Computed values

Calculations on a neutral Ni vacancy (8-fold site) in Ni3Si4 [P-1] (35-atom cell, Ni-rich) with PBEsol yield a formation energy of 2.3 eV.

Calculations on a neutral Sn-on-Hf antisite defect (SnHf) in trigonal HfZr2SnSe8 [P-3m1, no. 164] (calculated in a cell of 48 atoms) with r²SCAN+D3(BJ) yield a mean outward relaxation of the nearest neighbours around the defect of 0.043 angstrom and a greatest distance moved by any host atom of 0.043 angstrom.

With BEEF-vdW, we obtain for a neutral Sc vacancy (8-fold site) in Sc4Rh2CuZn [R-3m] (32-atom cell, from the pure elements) (remark: doubtful: it includes the strain energy of another functional's geometry) a formation energy of 2.1 eV.

Calculations on monoclinic Co2Cu3NiAl6 [Pm, no. 6] with PBEsol yield a heat of formation of -0.4 eV/atom.

With r2SCAN, we obtain for an orthorhombic La2Cu2O5(100) slab [Pbam, no. 55] (film 10.8 angstroms in thickness) a surface energy σ of 1.6 J m-2.

With HSE06, we obtain for the (110) surface of Ta2MoGa [P4/mmm] (4.7 Å film) a calculated VBM–CBM gap of 0.0 eV.

With LDA, we obtain for orthorhombic Nb6Ag3Hg [Amm2, no. 38] a density of states within about 0.4 eV of the Fermi energy of 0.622 states/eV per atom.

Calculations on a neutral P-on-Ga antisite defect (PGa) (site 1 of 5) in monoclinic Ga5AlN2P4 [Cm, no. 8] (36-atom simulation cell, with respect to the elemental phases) with HSE06 (remark: doubtful: it includes the strain energy of another functional's geometry) yield a formation energy of 3.0 eV.

Calculations on orthorhombic CdHg4Te5 [Imm2, no. 44] with SevenNet-l3i5+D3(BJ) (machine-learned potential) yield a bulk modulus B0 of 38 GPa.

Calculations on cubic rubidium hexaiodopalladate with HSEsol yield a calculated VBM–CBM gap of 0.5 eV.

With PBEsol, we obtain for a rhombohedral LaFe(11-20) slab [R-3m, no. 166] (film 7.9 angstroms in thickness) a net spin moment of 0.5 μB/atom.

Calculations on Ta substituting for Pb in β-PbO [Pbcm] (1 in 16) with r²SCAN+rVV10 yield a substitution energy E_sub of -0.5 eV.

Calculations on an atomically thin sheet of monoclinic MgGe2I6 [C2/m, no. 12] (layer number N = 1) with rVV10 yield a VBM depth below vacuum of 6.0 eV.

With r²SCAN+SOC, we obtain for monoclinic Ti3MoN2 [C2/m, no. 12] a heat of formation of -1.2 eV/atom.

With r²SCAN+D3(BJ)-ATM+SOC, we obtain for monoclinic Sn2S3Te [C2/m, no. 12] (remark: doubtful: it includes the strain energy of another functional's geometry) a heat of formation of -0.4 eV/atom.

Calculations on tetragonal CaSnSeS [I-4m2, no. 119] with PBEsol+D3(BJ) yield a transverse acoustic velocity vT in polycrystalline form of 2.635 km/s and a Debye temperature from elastic constants of 303.1 K.